First-principles data

r2SCAN+rVV10 predicts that ZnGaSe2 (space group Pm) has an enthalpy of formation of -0.70 eV atom⁻¹.